{"formula": "CH3C(O)CHC(CH2)O* ⟶ CH3C(O)CHCCH2* + O* on a 15.8 nm⁻² Si-precovered, Si-terminated PtSi(011) surface (b < a < c)", "case": "A = 1.58 nm²", "xc": "optB88-vdW//rev-vdW-DF2", "remark": "the same calculation in rev-vdW-DF2 missed its lab check on clean surfaces' barriers; the surface itself rearranges; the layer rearranges into a higher form than its reference, and a lower one may exist; the search may have missed a lower arrangement of the layer; the barrier may be too low, as DFT didn't follow the whole path; the clean surface was searched harder than the layer", "transition-state energy relative to that on the clean surface, both referenced to the gas phase [eV]": -0.63}
{"formula": "reaction Cu(dmap)2* → Cu(dmap)* + dmap* on Al-terminated θ-CuAl2(001) precovered with 21.9 Cu per nm²", "case": "1.83 nm² cell, dmap: 1-dimethylamino-2-propoxide", "xc": "optB88-vdW//rev-vdW-DF2", "remark": "the same calculation in rev-vdW-DF2 missed its lab check on clean surfaces' barriers; the layer has a lower arrangement that the search missed; the saddle has no imaginary mode on a rigid slab; the layer rearranges into a lower form than its reference; the layer is metastable; the clean surface was searched harder than the layer; the clean surface's value is doubtful", "transition-state energy relative to that on the clean surface, both referenced to the gas phase [eV]": 0.82}
{"formula": "reaction CO* → C* + O* on Al-terminated RuAl(100) precovered with 11.2 CO per nm²", "case": "A = 1.07 nm²", "xc": "RPBE//rev-vdW-DF2", "remark": "the surface itself rearranges; it binds differently on the clean surface", "transition-state energy relative to that on the clean surface, both referenced to the gas phase [eV]": 2.96}
{"formula": "(CH3)3CNH2* → CH3C(CH2)(CH3)NH2* + H* on Rh(111) at a MeCp precoverage of 1.9 nm⁻²", "case": "A = 1.57 nm²", "xc": "optB88-vdW//rev-vdW-DF2", "remark": "the same calculation in rev-vdW-DF2 missed its lab check on clean surfaces' barriers; the clean surface's cell may differ in width", "transition-state energy relative to that on the clean surface, both referenced to the gas phase [eV]": 0.33}
{"formula": "reaction Mo((CH3)3CN)2(N(CH3)2)2* → Mo(CH3C(CH2)(CH3)N)((CH3)3CN)(N(CH3)2)2* + H* on Mo(321) precovered with 3.0 N(CH3)2 per nm²", "case": "A = 1.67 nm²", "xc": "r2SCAN+rVV10//rev-vdW-DF2", "remark": "the same calculation in rev-vdW-DF2 missed its lab check on clean surfaces' barriers; it binds differently on the clean surface; the top lies below the separated reactants or products", "transition-state energy relative to that on the clean surface, both referenced to the gas phase [eV]": 3.93}
{"formula": "the reaction Ir(cod)(Cp)* → Ir(cod)* + (Cp)* on Ir(111) precovered with 1.2 (Cp) per nm²", "case": "1.61 nm² cell, cod: 1,5-cyclooctadiene", "xc": "rev-vdW-DF2", "remark": "this method missed its lab check on clean surfaces' barriers; DFT didn't follow the whole path; it binds differently on the clean surface; the clean surface's value is doubtful", "transition-state energy relative to that on the clean surface, both referenced to the gas phase [eV]": 0.20}
{"formula": "reaction Sc(Cp)* → Sc(cyclo[CCHCHCHCH])* + H* on Al/Sc-terminated Al3Sc(111) precovered with 6.9 Sc per nm²", "case": "A = 1.16 nm²", "xc": "r2SCAN+rVV10//rev-vdW-DF2", "remark": "the same calculation in rev-vdW-DF2 missed its lab check on clean surfaces' barriers", "transition-state energy relative to that on the clean surface, both referenced to the gas phase [eV]": -1.57}
{"formula": "the reaction SiH2Cl2* → SiHCl2* + H* on Si-terminated IrSi(011) (axes b < a < c) precovered with 19.1 Ir per nm²", "case": "1.57 nm² cell", "xc": "RPBE//rev-vdW-DF2", "remark": "the saddle is mainly another motion than the bond's breaking; the clean surface's value is doubtful", "transition-state energy relative to that on the clean surface, both referenced to the gas phase [eV]": -0.02}
{"formula": "SiH2I2(ads) → SiH2I(ads) + I(ads) on NbSi2(10-12) (Si termination, Br precoverage 6.5 nm⁻²)", "case": "A = 1.53 nm²", "xc": "RPBE//rev-vdW-DF2", "remark": "the surface itself rearranges; the layer rearranges into a higher form than its reference, and a lower one may exist; the barrier may be too low, as DFT didn't follow the whole path; it binds differently on the clean surface", "transition-state energy relative to that on the clean surface, both referenced to the gas phase [eV]": 3.13}
{"formula": "N2O* → N2* + O* on Ru(0001) precovered with 1.3 hfac nm⁻²", "case": "1.59 nm² cell, hfac: hexafluoroacetylacetonate", "xc": "RPBE//rev-vdW-DF2", "remark": "the clean surface's cell may differ in width", "transition-state energy relative to that on the clean surface, both referenced to the gas phase [eV]": 0.23}
{"formula": "surface reaction Si2Cl6(ads) → SiCl2SiCl3(ads) + Cl(ads) on CoSi(100) (Co/Si termination, Co precoverage 20.5 nm⁻²)", "case": "A = 1.17 nm²", "xc": "optB88-vdW//rev-vdW-DF2", "remark": "the same calculation in rev-vdW-DF2 missed its lab check on clean surfaces' barriers; it binds differently on the clean surface; further bonds break past the saddle", "transition-state energy relative to that on the clean surface, both referenced to the gas phase [eV]": 0.81}
{"formula": "reaction Ni(dmap)2* → Ni(CH3N(CH3)CH2C(CH3)O)(dmap)* + H* on Al/Ni-terminated NiAl(110) precovered with 1.2 dmap per nm²", "case": "1.64 nm² cell, dmap: 1-dimethylamino-2-propoxide", "xc": "rev-vdW-DF2", "remark": "this method missed its lab check on clean surfaces' barriers; the layer has a lower arrangement that the search missed; the search may have missed a lower arrangement of the layer; the clean surface was searched harder than the layer", "transition-state energy relative to that on the clean surface, both referenced to the gas phase [eV]": 0.54}
{"formula": "elementary step SiH2I2* → SiHI2* + H* on the Si termination of tetragonal WSi2(112) at 6.4 nm⁻² Br precoverage", "case": "A = 1.24 nm²", "xc": "RPBE//rev-vdW-DF2", "remark": "the layer has a lower arrangement that the search missed; the surface itself rearranges; the layer rearranges into a higher form than its reference, and a lower one may exist; it binds differently on the clean surface", "transition-state energy relative to that on the clean surface, both referenced to the gas phase [eV]": 2.66}
{"formula": "SiH3N(CH3)2* → SiH2N(CH3)2* + H* on a NiSi(111) slab (Ni/Si-terminated) with a preadsorbed EtCp coverage of 1.9 nm⁻²", "case": "A = 1.54 nm²", "xc": "RPBE//rev-vdW-DF2", "remark": "the saddle has no imaginary mode on a rigid slab; the saddle is mainly another motion than the bond's breaking; the clean surface's cell may differ in width; the clean surface's value is doubtful", "transition-state energy relative to that on the clean surface, both referenced to the gas phase [eV]": 0.74}
{"formula": "the reaction SiHI2* → SiI2* + H* on Si-terminated Mo3Si(110) precovered with 5.9 O per nm²", "case": "1.35 nm² cell", "xc": "rev-vdW-DF2", "remark": "this method missed its lab check on clean surfaces' barriers", "transition-state energy relative to that on the clean surface, both referenced to the gas phase [eV]": 0.70}
{"formula": "reaction Ni(CH2CHCH2)(Cp)* → Ni(Cp)* + CH2CHCH2* on Ni-terminated δ-Ni2Si(100) (axes b < a < c) precovered with 5.7 CH3 per nm²", "case": "A = 1.05 nm²", "xc": "rev-vdW-DF2", "remark": "this method missed its lab check on clean surfaces' barriers; the layer rearranges into a higher form than its reference, and a lower one may exist; it binds differently on the clean surface; the clean surface's value is doubtful", "transition-state energy relative to that on the clean surface, both referenced to the gas phase [eV]": 3.74}